First-principles data

- gas-phase abstraction Pt(CH3)2(cod) + Cl → Pt(CH2)(CH3)(cod) + HCl, cod: 1,5-cyclooctadiene: ωB97X-D3(BJ) first product's Hirshfeld charge on platinum 0.35 e, length of the newly formed Cl–H bond in the second product 1.28 Å, second-product Mayer bond order for the newly created Cl–H bond 0.99, Hirshfeld charge at the Cl center of the second product -0.13 e
- gas-phase abstraction Pt(CH3)2(cod) + CH3 → Pt(CH2)(CH3)(cod) + CH4, cod: 1,5-cyclooctadiene: ωB97X-D3(BJ) first product's Hirshfeld charge on platinum 0.35 e, length of the newly formed C–H bond in the second product 1.10 Å, second-product Mayer bond order for the newly created C–H bond 1.00, Hirshfeld charge at the C center of the second product -0.17 e
- gas-phase abstraction Pt(CH3)2(cod) + OH → Pt(CH2)(CH3)(cod) + H2O, cod: 1,5-cyclooctadiene: ωB97X-D3(BJ) first product's Hirshfeld charge on platinum 0.35 e, length of the newly formed O–H bond in the second product 0.96 Å, second-product Mayer bond order for the newly created O–H bond 1.00, Hirshfeld charge at the O center of the second product -0.33 e